DFT results

With HISS, we obtain for a Si dangling bond (backed by two N and one O) with B in place of the Si near the interface of SiO2 on Si3N4 (0.7 Å into the amorphous Si3N4 from interface 2) (remark: one site in one model; not checked against measurements) a passivation reaction energy (negative if exothermic) exchanging atoms with α-rhombohedral B and Si (Fermi level at mid-gap of amorphous Si3N4) of -1.86 eV.
With r2SCAN, we obtain for a Si dangling bond (backed by two O and one Si) with B in place of the Si near the interface of SiO2 on Si(110) (1.4 Å into the amorphous SiO2 from interface 1) (remark: one site in one model; not checked against measurements) a passivation reaction energy (negative if exothermic) exchanging atoms with α-rhombohedral B and Si (Fermi level at mid-gap of Si) of -0.93 eV.
With HSE06, we obtain for a Si dangling bond (backed by three O) with B in place of the Si near the interface of SiO2 on Si0.75Ge0.25(110) strained to Si (4.3 Å into the amorphous SiO2 from interface 2) (remark: one site in one model; not checked against measurements) a passivation reaction energy (negative if exothermic) exchanging atoms with α-rhombohedral B and Si (Fermi level at mid-gap of Si0.75Ge0.25) of -1.68 eV.
With r2SCAN, we obtain for a Si dangling bond (backed by two Si and one O) with B in place of the Si near the interface of Al2O3 on Si(001) (0.6 Å into the Si from interface 2, the lower (001) face of Si against Al2O3) (remark: one site in one model; not checked against measurements) a passivation reaction energy (negative if exothermic) exchanging atoms with α-rhombohedral B and Si (Fermi level at mid-gap of Si) of -0.08 eV.